DFT results

crystal & space group & functional & result \\
\hline
NbAu$_3$Zn$_2$ & P4/mmm & DFT-r2SCAN & density of states N(E) averaged over approximately E$_F$ ± 0.2 eV 0.387 states/eV per atom \\
Li$_4$AlGa$_3$O$_8$ & P1 & MACE-MPA-0 (machine-learned potential) & V/N 11 Å³ per atom \\